Formula & Symmetry & Method & ν of the strongest IR band [cm⁻¹] & Intensity of the strongest infrared line [km/mol] & Total infrared intensity [km/mol] & Maximum polar-mode LO frequency ω$_{LO}$ [cm⁻¹] & lab value \\
\hline
Gd$_{5}$O$_{10}$Se$_{2}$Br$_{3}$ & No. 12 & r2SCAN and HSE06 & 328 & 2160 & 13008 & 918 & - \\
Cu3CoF8 & P1 & r2SCAN+U and HSE06 & 601 & 257 & 2742 & 651 & - \\
CoWP$_{2}$O$_{8}$ & No. 11 & r2SCAN+U and HSE06 & 1081 & 1784 & 9415 & 1285 & - \\
ZrHfO$_{4}$ & No. 2 & r2SCAN & 311 & 1482 & 6875 & 805 & - \\
CoHoCsSe$_{3}$ & No. 63 & r2SCAN+rVV10 and PBEsol+U & 136 & 257 & 958 & 255 & - \\
AlSrSiH & No. 156 & r2SCAN & 844 & 3358 & 7436 & 1356 & - \\
RuOF2 & Immm & r2SCAN+rVV10 and HSE06 & 727 & 14400 & 15428 & 992 & - \\
Al$_{2}$SrO$_{4}$ & No. 173 & r2SCAN & 824 & 712 & 4187 & 935 & - \\
BaNpP$_{2}$O$_{8}$ & No. 15 & r2SCAN and HSE06 & 975 & 2096 & 9449 & 1147 & - \\
TaCa$_{3}$N$_{3}$ & No. 63 & r2SCAN & 664 & 1448 & 5781 & 799 & - \\
NiPdO3 & R-3 & r2SCAN+U and HSE06 & 557 & 791 & 2337 & 652 & - \\
maricite-type VMgAgO$_{4}$ & - & r2SCAN & 824 & 1265 & 5048 & 925 & - \\
Mg$_{2}$Te$_{2}$O$_{7}$ & No. 8 & r2SCAN & 315 & 814 & 7190 & 854 & - \\
ZnSiO3 & Pbca & r2SCAN & 896 & 721 & 3463 & 1137 & - \\
ZrHfBa$_{2}$N$_{4}$ & No. 99 & r2SCAN & 398 & 7116 & 12427 & 746 & - \\
IrAgS$_{2}$ & No. 11 & r2SCAN & 167 & 18.6 & 53.6 & 388 & - \\
Mg2TaVO6 & R3 & r2SCAN+U and HSE06 & 406 & 1660 & 11126 & 813 & - \\
FeKCl$_{3}$ & No. 62 & r2SCAN+U and HSE06 & 172 & 148 & 682 & 314 & - \\
PtCa$_{6}$O$_{8}$ & No. 225 & r2SCAN & 342 & 5060 & 8886 & 582 & - \\
spinel MoNa$_{2}$O$_{4}$ & - & r2SCAN & 835 & 2058 & 2843 & 916 & - \\
Ga$_{2}$MgTeSe$_{3}$ & No. 1 & r2SCAN+rVV10 and r2SCAN & 277 & 270 & 1593 & 307 & - \\
MgSiTeO$_{6}$ & No. 163 & r2SCAN & 596 & 3045 & 6348 & 836 & - \\
FeMnBaF$_{7}$ & No. 15 & r2SCAN+U and HSE06 & 487 & 314 & 2740 & 562 & - \\
UMnO$_{4}$ & No. 74 & r2SCAN+U and HSE06 & 575 & 1988 & 5862 & 778 & - \\
Si & No. 11 & r2SCAN & 307 & 1.53 & 5.43 & 514 & Si (Fd-3m): zone-centre LO phonon 526 cm⁻¹ \\
half-Heusler NiTbSb & No. 216 & r2SCAN & 172 & 330 & 331 & 186 & - \\
CaLa2Se4 & I-42d & r2SCAN+rVV10 and r2SCAN & 126 & 638 & 2345 & 230 & - \\
2H-GaP & - & r2SCAN & 360 & 380 & 601 & 396 & GaP (zincblende, F-43m): zone-centre LO phonon 403 cm⁻¹ (Raman) \\
SbF4 & P21/c & r2SCAN+rVV10 and r2SCAN & 357 & 121 & 1451 & 706 & - \\
CdBa$_{2}$As$_{2}$ & No. 36 & r2SCAN+rVV10 and r2SCAN & 135 & 293 & 1208 & 191 & - \\
kagome-staircase V$_{2}$Ni$_{3}$O$_{8}$ & - & PBEsol+U & 787 & 2509 & 10721 & 922 & - \\
SrBa$_{8}$Sb$_{6}$ & No. 148 & r2SCAN+rVV10 and r2SCAN & 113 & 833 & 2800 & 141 & - \\